When Pt on Si's site in RuSi (Pm-3m) is calculated with DFT-PBEsol (remark: not checked against measurements), the formation energy relative to the most stable Pt site in the extreme Ru-rich limit, where a native defect has zero formation energy is 0.83 eV, the formation energy relative to the most stable Pt site in the extreme Si-rich limit, where a native defect has zero formation energy is 3.94 eV and the formation energy above that of the most favorable Pt site, for chemical potentials at the middle of their allowed range is 2.39 eV.

When platinum incorporated on the nickel sublattice in NiSi2 (Fm-3m, No. 225) is calculated with RPBE (remark: not checked against measurements; the real crystal may never be dilute in its defects), the formation energy relative to the most stable Pt site in the extreme Ni-rich limit, where a native defect has zero formation energy is 0.26 eV, the formation energy relative to the most stable Pt site in the extreme Si-rich limit, where a native defect has zero formation energy is 0.00 eV and the formation energy above that of the most favorable Pt site, for chemical potentials at the middle of their allowed range is 0.00 eV.

When platinum incorporated on the nickel sublattice in Ni2Si (Pnma, No. 62) (4c Ni position, closest atom Si at 2.29 Å) is calculated with DFT-PBEsol (remark: not checked against measurements), the formation energy relative to the most stable Pt site in the extreme Ni-rich limit, where a native defect has zero formation energy is 0.07 eV, the formation energy relative to the most stable Pt site in the extreme Si-rich limit, where a native defect has zero formation energy is 0.07 eV and the formation energy above that of the most favorable Pt site, for chemical potentials at the middle of their allowed range is 0.07 eV.

We ran RPBE on Pt on Co's site in CoSi (P213) (remark: not checked against measurements) and found that its formation energy relative to the most stable Pt site in the extreme Co-rich limit, where a native defect has zero formation energy is 0.32 eV, its formation energy relative to the most stable Pt site in the extreme Si-rich limit, where a native defect has zero formation energy is 0.00 eV and its formation energy above that of the most favorable Pt site, for chemical potentials at the middle of their allowed range is 0.00 eV.

When platinum incorporated on the copper sublattice in CuAl2 (I4/mcm, No. 140) is calculated with DFT-PBEsol (remark: not checked against measurements), the formation energy relative to the most stable Pt site in the extreme Cu-rich limit, where a native defect has zero formation energy is 0.00 eV, the formation energy relative to the most stable Pt site in the extreme Al-rich limit, where a native defect has zero formation energy is 0.00 eV and the formation energy above that of the most favorable Pt site, for chemical potentials at the middle of their allowed range is 0.00 eV.

When platinum incorporated on the silicon sublattice in TaSi2 (P6222, No. 180) is calculated with DFT-r2SCAN (remark: not checked against measurements), the formation energy relative to the most stable Pt site in the extreme Ta-rich limit, where a native defect has zero formation energy is 0.00 eV, the formation energy relative to the most stable Pt site in the extreme Si-rich limit, where a native defect has zero formation energy is 2.70 eV and the formation energy above that of the most favorable Pt site, for chemical potentials at the middle of their allowed range is 0.00 eV.